crystal	symmetry	system	functional	remark	substitutional energy [eV]
Zn5Ba	Cmcm	Ga_{Zn} center (site 2 of 3), 1/20 substitution	HSE	doubtful: it includes the strain energy of another functional's geometry	-0.27
PbClBr	Pnma	Bi substituting for Pb, 1 in 8	GGA-PBEsol	doubtful: it relaxed to a cell whose proportions differ from the given one's by over 8%	1.97
rutile TiO2	P42/mnm	Ni_{Ti} center, 1/16 substitution	GGA-PBEsol	-	7.92
ZnInYS3	Cmcm	Al_{Zn} center, 1/6 substitution	PET-MAD-S 1.6 (machine-learned potential)	-	-0.38
SrLa3Al8	P3m1	Zn substituting for Al (site 1 of 4), 1 in 24	PET-OMAD-S (machine-learned potential)	-	0.00
wolframite-type WZnO4	-	Sc_{Zn} center, 1/4 substitution	r²SCAN	-	-4.15
Ga2GeO5	Pnnm	Sn_{Ga} center (6-fold site), 1/8 substitution	GGA-PBEsol	-	1.96
Nb5Te4	I4/m	Bi_{Nb} center (12-fold site), 1/15 substitution	PET-OMAD-S (machine-learned potential)	-	2.43
PtHfSi	Pnma	Al_{Pt} center, 1/8 substitution	PET-OMat-S (machine-learned potential)	-	1.75
VS	P-6m2	Ti_{V} center, 1/18 substitution	optB86b-vdW	doubtful: it includes the strain energy of another functional's geometry	-1.08
ordered In0.5Al0.5Se	I4/mcm	Cl_{Se} center, 1/16 substitution	PET-OMat-S (machine-learned potential)	-	-0.60
Sr2BaS3	Immm	Lu_{Sr} center, 1/10 substitution	HSE	-	1.10
rhombohedral AlBiO3	R3c	Cu_{Bi} center, 1/8 substitution	r2SCAN+rVV10	-	3.64
Rh5Nb4As5	I-4	Se_{As} center (8-fold site), 1/15 substitution	GGA-PBEsol	-	0.35
NiTe	R3m	P_{Te} center, 1/15 substitution	LDA	doubtful: it includes the strain energy of another functional's geometry	-0.13
ordered Si0.5Ge0.1875Sn0.3125	P1	As_{Sn} center (next to 1 Ge and 3 Si), 1/10 substitution	HSE	doubtful	0.65
BiY2O2	I4/mmm	Hf_{Bi} center, 1/5 substitution	r2SCAN+SOC	doubtful: it includes the strain energy of another functional's geometry	2.90
Al2CoIr2MnTi2	P-4m2	Zn_{Mn} center, 1/4 substitution	PET-OMat-S (machine-learned potential)	-	0.64
ordered AlAs0.125Sb0.875	P3m1	P_{Sb} center (site 2 of 7), 1/21 substitution	GGA-PBEsol	-	-0.68
Ga6Al2As7Sb	Pmm2	Se substituting for As (site 3 of 4), 1 in 14	mBEEF	doubtful: it includes the strain energy of another functional's geometry	0.77
AsS	C2/m	Sb substituting for S, 1 in 24	PET-OMat-S (machine-learned potential)	doubtful: it includes the strain energy of another functional's geometry	0.73
MnCrCaP2	I-4m2	Na_{Ca} center, 1/5 substitution	AM05	doubtful: it includes the strain energy of another functional's geometry	1.83
Ga5InAg	P4/mmm	Mg_{Ag} center, 1/8 substitution	BEEF-vdW	doubtful: it includes the strain energy of another functional's geometry	-0.48
Hf3Ge2	P4/mbm	vanadium substituting for Ge, 1/12 substitution	SevenNet-0 (machine-learned potential)	-	2.14